DFT results

Formula & Space group & Theory & Calculated minimum direct energy gap [eV] \\
\hline
ScInGa2O6 & R3 & r²SCAN & 3.645 \\